- a-InGaZnO4 cooled at a rate of 270 × 10¹² K/s, In atom (bonded to 5 O; 3.45 Å from the defect) at interstitial H (charge -1; as H on metal; nearest metals Zn at 1.6 Å, Ga at 2.4 Å, Ga at 2.6 Å, Zn at 3.3 Å and Zn at 3.4 Å): HSE06 on r²SCAN geometries (remark: such values missed their lab check, which had only other elements; a learned potential made the glass; usually not the lowest form at this charge; includes a lasting rearrangement of the glass) nuclear quadrupole interaction constant C_Q(¹¹⁵In) 358 MHz
- In-Ga-Zn oxide (amorphous, 2:2:1 metal atomic ratio), In atom (bonded to 6 O at 2.10 to 2.27 Å), defect-free, quenched sample 8: HSE06 on r²SCAN geometries (remark: such values missed their lab check, which had only other elements; a learned potential made the glass) nuclear quadrupole interaction constant C_Q(¹¹⁵In) 197 MHz
- In-Ga-Zn oxide (amorphous, 3:1:2 metal atomic ratio), In atom (bonded to 5 O; 2.70 Å from the defect) at interstitial H (charge +1; as a hydroxyl; nearest metals Zn at 2.4 Å, In at 2.7 Å, In at 2.7 Å, In at 2.7 Å and Ga at 3.4 Å): HSE06 on r²SCAN geometries (remark: such values missed their lab check, which had only other elements; a learned potential made the glass) nuclear quadrupole interaction constant C_Q(¹¹⁵In) 162 MHz
- amorphous InZnO_x (In/Zn = 1/2), In atom (bonded to 6 O; 2.47 Å from the defect) at interstitial H (charge -1; as H on metal; nearest metals Zn at 1.6 Å, In at 2.3 Å, In at 2.5 Å, Zn at 2.8 Å and In at 3.1 Å): r²SCAN (remark: such values missed their lab check, which had only other elements; a learned potential made the glass; the structure isn't a minimum in HSE06; usually not the lowest form at this charge; includes a lasting rearrangement of the glass) nuclear quadrupole interaction constant C_Q(¹¹⁵In) 159 MHz, η (EFG) 0.80